Formula  System  Functional  Remark  Result
chlorine diffusing along a symmetric Σ3 (111)[1-10] tilt grain boundary in BCC molybdenum  -  r2SCAN  this method missed its lab check  energy of the substitutional Cl above the most stable state of Cl there 0.00 eV; energy of the Cl interstitial or interstitialcy above the most stable state of Cl there 0.11 eV
Cl diffusion along the coincidence interface of Cu(111) with N-terminated TiN(111)  matched at 4:3 surface cells, rotated by 30°, TiN strained by -2.4% and -2.4%  PBEsol  the same calculation in r2SCAN missed its lab check; an idealized interface  energy of the substitutional Cl above the most stable state of Cl there 0.00 eV; energy of the pair of substitutional Cl and a vacancy on Cu sites above the most stable state of Cl there 0.02 eV